DFT results

| Compound | Space group | System | Functional | Remark | Result |
|---|---|---|---|---|---|
| SrBi2O6 | #193 | holes | r2SCAN with spin–orbit coupling | - | absolute Seebeck coefficient S(T = 600 K) at doping level N = 1e+18 cm⁻³ 760 uV/K; absolute Seebeck coefficient S(T = 600 K) at doping level N = 1e+19 cm⁻³ 561 uV/K; absolute Seebeck coefficient S(T = 600 K) at doping level N = 1e+20 cm⁻³ 365 uV/K; absolute Seebeck coefficient S(T = 600 K) at doping level N = 1e+21 cm⁻³ 181 uV/K |
| Cu2CdSiSe2S2 | C2 | electrons | r2SCAN with spin–orbit coupling | - | absolute Seebeck coefficient S(T = 600 K) at doping level N = 1e+18 cm⁻³ -358 uV/K; absolute Seebeck coefficient S(T = 600 K) at doping level N = 1e+19 cm⁻³ -175 uV/K; absolute Seebeck coefficient S(T = 600 K) at doping level N = 1e+20 cm⁻³ -59 uV/K |
| Bi2S3 | #166 | holes | r2SCAN with spin–orbit coupling | The undoped crystal's own electrons and holes change the coefficient by 10 μV/K or more up to 10¹⁹ per cm³ at 600 K and up to 10²⁰ at 900 K, and the second set's often at heavier doping and lower temperature too. Those values, of which some even have their sign reversed, hang on the gap, and on giving electrons and holes the same relaxation time. r2SCAN usually makes a gap too narrow. HSE06 gives these bands a gap of 0.61 eV | absolute Seebeck coefficient S(T = 600 K) at doping level N = 1e+18 cm⁻³ 136 uV/K; absolute Seebeck coefficient S(T = 600 K) at doping level N = 1e+19 cm⁻³ 460 uV/K; absolute Seebeck coefficient S(T = 600 K) at doping level N = 1e+20 cm⁻³ 295 uV/K; absolute Seebeck coefficient S(T = 600 K) at doping level N = 1e+21 cm⁻³ 135 uV/K |
| thenardite (Na2SO4) | Fddd | holes | r2SCAN with spin–orbit coupling | The holes are so heavy that they may hop rather than move in bands, which the calculation assumes | absolute Seebeck coefficient S(T = 600 K) at doping level N = 1e+18 cm⁻³ 820 uV/K; absolute Seebeck coefficient S(T = 600 K) at doping level N = 1e+19 cm⁻³ 621 uV/K; absolute Seebeck coefficient S(T = 600 K) at doping level N = 1e+20 cm⁻³ 423 uV/K; absolute Seebeck coefficient S(T = 600 K) at doping level N = 1e+21 cm⁻³ 222 uV/K |
| SrGeO3 | #15 | holes | HSE06 with spin–orbit coupling | - | absolute Seebeck coefficient S(T = 600 K) at doping level N = 1e+18 cm⁻³ 768 uV/K; absolute Seebeck coefficient S(T = 600 K) at doping level N = 1e+19 cm⁻³ 570 uV/K; absolute Seebeck coefficient S(T = 600 K) at doping level N = 1e+20 cm⁻³ 372 uV/K; absolute Seebeck coefficient S(T = 600 K) at doping level N = 1e+21 cm⁻³ 177 uV/K |
| CdInPSe | #160 | n-type carriers | r2SCAN with spin–orbit coupling | - | absolute Seebeck coefficient S(T = 600 K) at doping level N = 1e+18 cm⁻³ -274 uV/K; absolute Seebeck coefficient S(T = 600 K) at doping level N = 1e+19 cm⁻³ -113 uV/K |
| BrCl | #63 | n-type carriers | r2SCAN with spin–orbit coupling | - | absolute Seebeck coefficient S(T = 600 K) at doping level N = 1e+18 cm⁻³ -798 uV/K; absolute Seebeck coefficient S(T = 600 K) at doping level N = 1e+19 cm⁻³ -600 uV/K; absolute Seebeck coefficient S(T = 600 K) at doping level N = 1e+20 cm⁻³ -403 uV/K; absolute Seebeck coefficient S(T = 600 K) at doping level N = 1e+21 cm⁻³ -218 uV/K |
| ZnAlPSe | R3m | electrons | r2SCAN with spin–orbit coupling | - | absolute Seebeck coefficient S(T = 600 K) at doping level N = 1e+18 cm⁻³ -569 uV/K; absolute Seebeck coefficient S(T = 600 K) at doping level N = 1e+19 cm⁻³ -372 uV/K; absolute Seebeck coefficient S(T = 600 K) at doping level N = 1e+20 cm⁻³ -188 uV/K; absolute Seebeck coefficient S(T = 600 K) at doping level N = 1e+21 cm⁻³ -71 uV/K |